Calculated properties

monoclinic LiB4 in P2/m, no. 10 by r²SCAN => mass density 1.83 g/cm3, ΔE vs. competing phases 46 meV/atom, cohesive energy E_c 5.45 eV per atom, electronic density of states at the Fermi level N(E_F) 0.02 per eV per atom
Pd3As2Se4 in Pbca by PBEsol => mass density 7.67 g/cm3, ΔE vs. competing phases 60 meV/atom, electronic density of states at the Fermi level N(E_F) 0.44 per eV per atom